Simulation summary

DFT (r2SCAN) predicts that an O atom (bonded to 1 Ga and 3 Zn; to 1 Ga and 2 Zn without the defect; 2.58 Å from the defect) at an O vacancy holding two H (charge 0; as two H on metals; the missing O was bonded to 2 In and 2 Zn; nearest metals In at 1.9 Å, In at 2.2 Å, Zn at 2.3 Å, Zn at 2.3 Å and Ga at 3.4 Å) in amorphous InGaZnO4 of low density (5.24 g/cm³) (remark: not checked against measurements; a learned potential made the glass; with the core hole its sign may differ) has an initial-state O 1s core-level shift (CLS) from the mean O binding energy in the defect-free film of 0.31 eV and an O 1s binding energy shift in the initial-state approximation, relative to the same atom without the defect of 0.34 eV.